Calculated properties

trigonal GaAlBN3 (space group #156), external pressure of 4.5 GPa | PET-MAD-S 1.6 (machine-learned potential) | volume: 9 Å³/atom
orthorhombic RuIr2VO8 (space group #35) | PET-OMat-S (machine-learned potential) | shear modulus (Hill average): 100.4 GPa | Young's modulus (Hill average): 263.3 GPa | Poisson's ratio (Hill average): 0.311 | longitudinal speed of sound in a polycrystal: 6.549 km/s | transverse speed of sound in a polycrystal: 3.428 km/s | elastic Debye temperature: 517.1 K
KSb2NbO6 (space group P4mm) | PBE+D3(BJ) (remark: doubtful) | hole mass (harmonic mean over directions): 5.896 m_e
monoclinic yttrium oxyorthogermanate (space group #15), under biaxial strain of +0.8% in the (001) plane | DFT (PBE) | theoretical band gap: 4.1 eV
VCl3 (space group R-3), at 4 GPa | PBE+D3(BJ) | change in volume: -12.00 %
Fe3PtB2 (space group Fmm2) | DFT (PBEsol) | volume: 10 Å³/atom
tetragonal GeInGaS4 (space group #119) | PET-MAD-S 1.6 (machine-learned potential) | energy of formation: -0.4 eV/atom
orthorhombic In2TaVO8 (space group #38), +2.4% strain along [010], no Poisson relaxation | DFT (PBEsol) | energy relative to the unstrained cell: 4.315 meV/atom | uniaxial stress, positive in tension: 4.426 GPa